Simulation summary

According to r2SCAN+rVV10, a neutral Ag vacancy defect in trigonal Ag1 Sc1 Te2 in P-3m1 (μ_Ag at the Ag-rich limit) has an E_f of -0.11 eV. According to r2SCAN, a neutral Si vacancy defect in two-layer pseudowollastonite (CaSiO3) (μ_Si at the Si-rich limit) has an E_f of 11.45 eV. At the r2SCAN level, a neutral Zn vacancy defect in orthorhombic Hf1 N1 Zn1 Zr1 in Cmcm (μ_Zn at the Zn-rich limit) shows an E_f of 2.21 eV. According to r2SCAN, a neutral O vacancy defect in monoclinic Dy1 Na1 O2 in C2/c (μ_O at the O-rich limit) has an E_f of 7.11 eV. According to r2SCAN, a neutral N vacancy defect in tetragonal ordered Hf0.5Ti0.5N in P4/mmm (μ_N at the N-rich limit) has an E_f of 3.10 eV. According to r2SCAN, a neutral Ga vacancy in LaGaTe2 in R-3m (Ga-rich) has an E_f of -0.04 eV. At the r2SCAN+rVV10 level, a neutral S vacancy defect in rhombohedral As1 Cd1 In1 S1 in R3m (μ_S at the S-rich limit) shows an E_f of 3.11 eV. According to r2SCAN, a neutral O vacancy in ThNb2O7 in C2/m (O-rich) has an E_f of 3.90 eV.